DFT results

crystal & symmetry & case & functional & formation energy from the elements [eV/atom] \\
\hline
half-Heusler PbAuSc & - & - & r²SCAN & -0.7 \\
TeSe & #1 & - & optB86b-vdW & 0.0 \\
HgCs$_{2}$SiTe$_{4}$ & #121 & - & r2SCAN+rVV10 & -0.7 \\
CrLaGe$_{3}$ & #194 & - & r²SCAN & -0.5 \\
LaIr2Si2 & P4/nmm & - & r²SCAN & -1.1 \\
CaLi$_{2}$SiO$_{4}$ & #121 & - & r²SCAN & -2.9 \\
Au$_{8}$Sr$_{3}$ & #71 & - & MS2 & -0.5 \\
Cr$_{2}$Te$_{3}$ & #163 & - & r²SCAN & -0.5 \\
TiZr$_{2}$Pb$_{3}$O$_{9}$ & #156 & - & r²SCAN & -2.6 \\
ZrTa2C3 & Immm & - & r²SCAN & -0.8 \\
SnAlAgS$_{4}$ & #82 & - & r²SCAN & -0.7 \\
Sn$_{2}$Al$_{3}$Fe$_{3}$ & #2 & - & r²SCAN & 0.1 \\
CrLi$_{2}$F$_{6}$ & #14 & - & r2SCAN+U & -2.9 \\
Mn$_{3}$Mg$_{2}$O$_{7}$ & #2 & - & r²SCAN & -2.4 \\
SrCu2O2 & I41/amd & - & GGA-PBEsol & -1.4 \\
Ti2MoAl & P4/mmm & - & r²SCAN & -0.4 \\
double perovskite La$_{2}$LiSbO$_{6}$ & - & - & HSE & -2.7 \\
HgSH & #14 & - & r2SCAN+D4 & -0.1 \\
Si$_{2}$Se & #63 & - & r²SCAN & -0.2 \\
Sn$_{4}$Cu$_{4}$Tb$_{3}$ & #71 & - & r2SCAN+rVV10 & -0.6 \\
V2Mo2C3 & C2/m & - & r²SCAN & -0.4 \\
InLi$_{2}$O$_{2}$F & #59 & spin-restricted & r²SCAN & -2.3 \\
YInO3 & Pnma & - & r²SCAN & -2.8 \\
TaAs & #109 & - & r²SCAN & -0.6 \\